1. bare anatase TiO2(101), Br atom (bonded to Ti of the surface; accepting an H bond from O) of reacted HBr (split into Br (on Ti) and H (on O)), coverage 0.86 per nm²: r2SCAN on r2SCAN+rVV10 geometries (remark: other products may be lower) Bader effective charge of bromine in the ground state -0.57 e, Bader charge on Br in the core-hole state, including the charge of the hole 0.10 e, Bader electrons gained by the adsorbate upon core-hole creation (overestimates the charge transfer) 0.33
2. unsupported (001) nanosheet comprising 6 cationic layers of t-Hf0.5Zr0.5O2 (P42/nmc), indexed on a 3.6 × 3.6 × 5.2 Å cell, Hf and Zr in alternate planes, in-plane lattice relaxed, with areas as cut, bare: r2SCAN+rVV10 (remark: not checked against measurements; the film left that phase as it relaxed, and what it became depends on the search; the k-mesh can miss a band edge) energy from the valence band maximum to the vacuum level (average of both surfaces) 8.39 eV, electron affinity χ (two-surface average) 3.89 eV, theoretical band gap (counting any surface states) 4.5 eV
3. Si(100)-(2×1), with one Cl on each dimer atom, O atom (bonded to Ru, and to Si of the surface; one of 2 alike) of intact adsorbed RuO4, coverage 0.85 per nm²: r2SCAN on r2SCAN+rVV10 geometries (remark: at best metastable, as a reacted form is lower; a bond of the surface opens) Bader effective charge of oxygen in the ground state -1.18 e
4. first intermediate in the aqueous cleavage of the Ti-N bond of Ti(OOH)(OH)2-NHTi(OH)3 (a cluster model of titanium nitride in peroxide) by HO2⁻ (keeping its O-O bond), 3 further explicit waters, etchant at 1 mol/L, a path on which the metal first binds the new group; at this point: with the bond whole and a new group other than water on the metal: B3LYP-D4/C-PCM Ti–N(leaving group) distance 2.144 Å
5. gas-phase reaction Y(iPr)3 → Y(iPr)2 + iPr: a collision-limit estimate on ωB97M-V//PBE0-D3(BJ) (remark: not checked against measurements) maximum possible log10 k∞ at 200 °C, k∞ in s⁻¹ -8.9, maximum possible log10 k∞ at 300 °C, k∞ in s⁻¹ -3.9, maximum possible log10 k∞ at 400 °C, k∞ in s⁻¹ -0.4
6. (101) surface of α-cristobalite SiO2 with a single-silanol density of 4.9 nm⁻², etch step (*O)2SiF2 + CHF3(g) → (*O)SiF3 + *OCHF2 (CHF3 breaking the Si-O back bond; once the site has reacted with 1 HF), 1.63 nm² cell: HSE06-D3(BJ)//r2SCAN+rVV10 (remark: r2SCAN+rVV10 missed its lab check on barriers) activation energy E_a with respect to the adsorbed reactant state 2.61 eV, TS energy relative to isolated reactants 2.38 eV, activation energy of the reverse reaction 2.25 eV, overall forward barrier (maximum energy rise between any two states in reaction order) 2.61 eV
7. amorphous Si3N4 with 4.3 NH2 and 4.3 NH per nm², reaction N-H* + RuCp2 → N-Ru(C5H5)* + CpH (RuCp2 = bis(cyclopentadienyl)ruthenium) at a full inhibitor layer of butanal (bound by butanal → C4H8O*; 0.9 per nm²), 1.16 nm² cell: optB88-vdW//r2SCAN+rVV10 (remark: not checked against measurements; its edge-sharing tetrahedra may be unusually reactive; one patch of a glass that a learned potential made; the slab has a lower form) E_TS relative to the separated reactants 1.33 eV, reaction barrier from the adsorbed state 2.40 eV, ΔE_TS = E_TS(with inhibitor) − E_TS(without inhibitor), best site on each surface -0.14 eV, reaction energy with the products still adsorbed, referenced to the separated reactants 0.61 eV, ΔE_rxn (separated reactants → separated products) 1.87 eV
8. gas-phase dipolar dissociation e⁻ + IrBr(CO) → IrBr⁻ + CO⁺ + e⁻: CCSD(T)//ωB97X-D3(BJ) (remark: not checked against measurements; a ground state's spin is unsure) thermochemical onset at 0 K 14.42 eV
9. the reaction AlClI3* → AlI3* + Cl* on Al/Ni-terminated NiAl(110): RPBE//rev-vdW-DF2 (remark: an adsorbate has partly split; no saddle was found on the path) E_a along the proposed path (from the adsorbed reactant) 0.74 eV
10. bare Pnma-NiSi(010) (shortest cell edge along b), O atom (bonded to H and O, and to Si of the surface) of intact adsorbed H2O2, coverage 0.89 per nm²: r2SCAN+rVV10 (remark: the thin slab distorts; the surface is metastable, as it has a lower form; at best metastable, as a reacted form is lower) bond distance R(O–H) 1.02 Å, O–O bond length 1.47 Å, adsorbate–substrate bond distance d(O–Si) 1.88 Å, z − z(top heavy atom of the adsorbate-free surface) 1.6 Å
11. vacancy-compensated 12.5 cation% Y-doped ZrO2 in the polar Pca21 structure (3.12% of O sites vacant, layer-by-layer dopant filling of adjoining cation planes stacked along a), stress-free, Zr28Y4O62 cell, uniform polarization reversal with the polar and spacer layers swapping roles: r2SCAN+rVV10 (remark: the polar phase is strongly distorted) mean distance moved by the anions relative to the cations 0.435 Å, effective charge per anion over the polarization reversal path -1.98 e
12. CH3C(CH2)NH2 adsorbed on Mo/N-terminated β-Mo2N(001): rev-vdW-DF2 change in zero-point energy upon adsorption -0.01 eV, Bader charge on the adsorbate (net) -0.69 e, ΔΦ upon adsorption (1 adsorbate per 1.08 nm²) -0.50 eV, maximum harmonic vibrational wavenumber of the adsorbate 3379 1/cm